Calculated properties

With r2SCAN, we obtain for an O atom (bonded to 3 In and 1 Ga; 3.69 Å from the defect) at an O vacancy holding one H (charge +1; as H on metal; the missing O was bonded to 1 In and 2 Zn; nearest metals Zn at 1.8 Å, In at 2.2 Å, Zn at 2.3 Å, In at 2.8 Å and Ga at 3.1 Å) in amorphous InGaZnO4 generated with a cooling rate of 270 K/ps (remark: not checked against measurements; a learned potential made the glass; includes a lasting rearrangement of the glass; without the cell's charged background, about 0.2 eV higher per unit of positive charge; with the core hole its sign may differ) an initial-state chemical shift of the O 1s binding energy from its mean in the defect-free film of -0.13 eV and an initial-state O 1s core-level binding energy shift relative to the same atom in the defect-free structure of 0.17 eV.